We ran HSE06 hybrid DFT on O vacancy with 2 added H atoms near the amorphous Al2O3/amorphous InGa3Zn2O8 interface (4.9 Å into the amorphous InGa3Zn2O8 from interface 1) (remark: one site in one model; the passivant doesn't stay bonded at the defect; this method missed its lab check) and found that its isotropic HFCC (115In) of the atom with the largest spin population, charge state +3 is 4293.8 MHz.
We ran HSE06 hybrid DFT on O-vacancy defect near the interface of an amorphous HfO2 film on amorphous In2O3 (6.5 Å into the amorphous In2O3 from interface 2, at a site bonded to 4 In) (remark: one site in one model; this method missed its lab check) and found that its isotropic HFCC (115In) of the atom with the largest spin population, charge state +1 is 3029.8 MHz.
When oxygen vacancy near the a-SiO2/a-InGaZnO4 interface (model 2) (2.1 Å into the amorphous InGaZnO4 from interface 2, at a site bonded to 1 Ga + 2 In + 1 Zn) is calculated with HSE06 hybrid DFT (remark: one site in one model; a charge may be bound only by the small cell; this method missed its lab check), the isotropic HFCC (115In) of the atom with the largest spin population, charge state +1 is 1441.2 MHz.
When In-site Al with added H close to the a-Al2O3/a-In3GaZn2O8 interface (2.3 Å into the amorphous In3GaZn2O8 from interface 1) is calculated with HSE06 hybrid DFT (remark: one site in one model; this method missed its lab check), the isotropic HFCC (115In) of the atom with the largest spin population, charge state 0 is 4634.6 MHz.
We ran HSE06 hybrid DFT on an O vacancy near the interface of amorphous Al2O3 on amorphous InGaZnO4 (6.6 Å into the amorphous InGaZnO4 from interface 2, at a site bonded to 2 Ga + 1 In + 1 Zn) (remark: one site in one model; this method missed its lab check) and found that its isotropic HFCC (115In) of the atom with the largest spin population, charge state +1 is 2751.6 MHz.
We ran HSE06 hybrid DFT on an O vacancy near the interface of amorphous HfO2 on amorphous In3GaZn2O8 (5.5 Å into the amorphous In3GaZn2O8 from interface 2, at a site bonded to 1 Ga + 1 In + 1 Zn) (remark: one site in one model; this method missed its lab check) and found that its isotropic HFCC (115In) of the atom with the largest spin population, charge state +1 is 2553.8 MHz.
When an O vacancy with added 2 H near the interface of amorphous Al2O3 on bixbyite In2O3(001) (2.4 Å into the bixbyite In2O3 from interface 1) is calculated with HSE06 hybrid DFT (remark: one site in one model; the passivant doesn't stay bonded at the defect; its depth differs with its charge; this method missed its lab check), the isotropic HFCC (115In) of the atom with the largest spin population, charge state +3 is 2006.4 MHz.
We ran HSE06 hybrid DFT on an O vacancy near the interface of amorphous HfO2 on amorphous InGa3Zn2O8 (4.0 Å into the amorphous InGa3Zn2O8 from interface 2, at a site bonded to 1 Ga + 3 In) (remark: one site in one model; the defect moves or rebonds away from this site; this method missed its lab check) and found that its isotropic HFCC (115In) of the atom with the largest spin population, charge state +1 is 4372.2 MHz.